Calculated properties

| Crystal | Symmetry | Case | Method | Remark | Highest zone-center phonon [cm⁻¹] |
|---|---|---|---|---|---|
| Sc2CF2 | R-3m | +2.25% (0001) biaxial strain, out-of-plane dimension fixed | HSE06+D3 | without LO-TO splitting | 667 |